Calculated properties

Q: What does r2SCAN meta-GGA give for CsCl-type TiTc?
A: The theoretical density is 8.20 g/cm3, the ΔE vs. competing phases is -48 meV/atom, the cohesive energy is 6.00 eV per atom and the Fermi-level density of states is 0.79 per eV per atom.

Q: What does r²SCAN+D4 give for gallium triiodide (GaI3) (space group C2/m)?
A: The total magnetic moment per atom is 0.00 μ_B/atom.

Q: What does r²SCAN+rVV10 give for UTiO5 (space group P21)?
A: The theoretical density is 6.54 g/cm3 and the cohesive energy is 6.79 eV per atom.

Task: estimate the DFT (PBE) result for Li2(BF4)F (space group I41/amd).
Answer: volume 10.5 Å³ per atom

Q: What does r²SCAN+U give for Sr2CoMnO6 (space group Fm-3m)?
A: The theoretical density is 5.63 g/cm3, the ΔE vs. competing phases is 62 meV/atom and the Fermi-level density of states is 0.41 per eV per atom.

Q: What does DFT (PBE) give for CsScSe2 (space group R-3m)?
A: The volume is 29.7 Å³ per atom.

Q: What does r2SCAN meta-GGA give for La3Ta4N3 (space group P4/nmm)?
A: The ΔE_f is -0.83 eV per atom.

Q: What does DFT (PBE) give for scandium arsenate (ScAsO4) (space group P2/c)?
A: The shear elastic modulus is 81.5 GPa and the elastic modulus is 211 GPa.

Q: What does DFT (PBE) give for BaRu2Ge2 (space group I4/mmm)?
A: The volume is 21.5 Å³ per atom.

Task: estimate the r2SCAN meta-GGA result for Rh3CdB (space group Pm-3m).
Answer: ΔE_f -0.23 eV per atom

Q: What does HSEsol give for BaPb2F6 (space group P3)?
A: The total magnetic moment per atom is 0.00 μ_B/atom.

Q: What does vdW-DF3-opt2 give for LaSBr (space group P21/c)?
A: The calculated E_g^dir is 2.58 eV.